{"formula": "C18H10Br2O2S2", "sg": "P21/c", "xc": "DFT-LDA", "remark": "doubtful: it includes the strain energy of another functional's geometry", "formation energy per atom [eV per atom]": -0.13}
{"formula": "Li2MgCdP2", "sg": "P-4m2", "xc": "MACE-MPA-0+D3(BJ) (machine-learned potential)", "formation energy per atom [eV per atom]": -0.63}